| Crystal | Space group | Functional | Result |
|---|---|---|---|
| Ba3CaNi | Pm-3m | r²SCAN | stiffness coefficient c11 27.0 GPa; stiffness coefficient c12 9.7 GPa; stiffness coefficient c44 10.5 GPa |
| CuGe3Ni12 | P4/mmm | r²SCAN | Ge 4p orbital occupancy per atom 3.1; centre of gravity of the occupied Ge 4p states with respect to the Fermi energy -4.98 eV |
| GaSi3V12 | Pmmm | r²SCAN | volume per atom 12.9 Å3/atom |
| AtO6RbSr2 | R-3 | r²SCAN | electron effective mass for density of states calculations 0.78 m_0; effective density of states in the conduction band at 300 K 1.7e+19 cm^-3; energy separation to the next conduction band 3.38 eV; effective mass of holes 4.9 m_0; DOS effective mass m*_DOS (holes) 9.1 m_0; effective density of states at the valence band edge at 300 K 6.9e+20 cm^-3 |